First-principles data

Ag2CuSnSe4 (I-42m), neutral Cu-on-Ag antisite, 32-atom cell, from the pure elements by GGA-PBEsol -> E_form -0.2 eV
V2MoSi (Ama2, no. 40), Vac_Si (q = 0) center, 32-atom cell, μi = μi(pure element) by r2SCAN+SOC -> E_form 5.5 eV
Sn4S6SeTe (R3m, no. 160), Te_S (q = 0) center (site 1 of 2), 24-atom cell, μi = μi(pure element) by PET-MAD-S 1.6 (machine-learned potential) -> E_form 0.9 eV
MnRhAsO (P4/nmm, no. 129), V_Mn (q = 0) center, 32-atom cell, μi = μi(pure element) by r2SCAN+rVV10 (remark: doubtful: it includes the strain energy of another functional's geometry) -> E_form 1.5 eV
MgCd5Hg2Te8 (Pm, no. 6), V_Te (q = 0) center (site 5 of 8), 32-atom cell, μi = μi(pure element) by AM05 (remark: doubtful: it includes the strain energy of another functional's geometry) -> E_form 0.1 eV
Au4FBr3 (Cmm2, no. 35), V_Au (q = 0) center (next to 1 F), 32-atom cell, μi = μi(pure element) by SevenNet-0+D3(BJ) (machine-learned potential) -> E_form 0.1 eV
In5Ga3Se8 (Pm, no. 6), V_Ga (q = 0) center (site 1 of 3), 32-atom cell, μi = μi(pure element) by HSE06+D3(BJ) (remark: doubtful: it includes the strain energy of another functional's geometry) -> E_form 2.9 eV
Sc4Ru2NiGa (R-3m, no. 166), Sc_Ni (q = 0) center, 32-atom cell, μi = μi(pure element) by GGA-PBEsol -> E_form 1.9 eV
In5Al (Cmmm, no. 65), V_In (q = 0) center (site 3 of 3), in the indium-rich limit, using a cell of 36 atoms by HSE (remark: doubtful: it includes the strain energy of another functional's geometry) -> E_form 0.2 eV
Nb6C5N (P-31m, no. 162), V_C (q = 0) center (site 1 of 3), 36-atom cell, μi = μi(pure element) by r²SCAN -> E_form 0.6 eV
Ca2Ir4ZnGa3 (P-4m2, no. 115), Ir_Zn (q = 0) center, 40-atom cell, μi = μi(pure element) by r²SCAN -> E_form 1.2 eV
CdZn2Se3, V_Cd (q = 0) center in a sheet, 36-atom cell, μi = μi(pure element) by r²SCAN (remark: doubtful) -> E_form 2.7 eV
Ti4N2PSb (P-6m2, no. 187), Ti_Sb (q = 0) center, 32-atom cell, μi = μi(pure element) by optB88-vdW (remark: doubtful: it includes the strain energy of another functional's geometry) -> E_form 0.1 eV
La2Rh3ZnGe4 (P-4m2), neutral Zn-on-Rh antisite (4-fold site), 30-atom cell, from the pure elements by HSE (remark: doubtful: it includes the strain energy of another functional's geometry) -> E_form 0.4 eV
Pt5Cu (Cmmm, no. 65), V_Cu (q = 0) center, in the platinum-rich limit, using a cell of 36 atoms by GGA-PBEsol -> E_form 0.9 eV
YScZnIn (F-43m, no. 216), V_In (q = 0) center, 32-atom cell, μi = μi(pure element) by LDA (remark: doubtful: it includes the strain energy of another functional's geometry) -> E_form 2.4 eV